Calculated properties

TM run on Mg₂AgAu₄ [#139] finished: density of states within about 0.2 eV of the Fermi level = 0.328 states/eV per atom